| Compound | Symmetry | Case | Theory | E_vac − E_VBM [eV] |
|---|---|---|---|---|
| LaNbO4 (110) surface | Cmc2_1 | 7.6 Å film | HSEsol | 6.75 |
| BeAg2SnS4 (100) surface | I-42m | 7.9 Å film | HISS | 6.18 |
| InGaP2 | Pmc21 | (110) surface, 10.3 Å film | HSE12s | 5.65 |
| InGa3Se4 | - | substitutional aluminum impurity at the gallium site (site 3 of 3) in a sheet, 1 in 12 | HISS | 6.65 |